Computed values

Crystal, Space group, System, Method, Remark, Density of states within about 0.4 eV of the Fermi energy [states/eV per atom]
tetragonal Bi2Sr2MgCu2O8, I4/mmm, under 1.5 GPa, PBE+D3(BJ), doubtful, 0.164